Computed values

Calculations on the initial uptake of TaCl5 with no inhibitor on clean W(110) vs. amorphous SiO₂ with 4.1 OH/nm² (gas-phase precursor at a pressure of 10 Pa) with transition-state theory on rev-vdW-DF2//r2SCAN+rVV10 (no better than guessing on published processes) (remark: this method missed its lab check on sticking probabilities; first steps on ideal surfaces, not a film's selectivity; one patch of a glass that a learned potential made; the slab has a lower form; this approach missed its lab check on selectivity; uptake on W(110) may be too high) yield a log10 of the uptake rate on W(110) over that on SiO2 (250 °C) of 0.4, a log10 of the uptake rate on W(110) over that on SiO2 (400 °C) of 0.8 and a log10 of the uptake rate on W(110) over that on SiO2 (550 °C) of 1.0.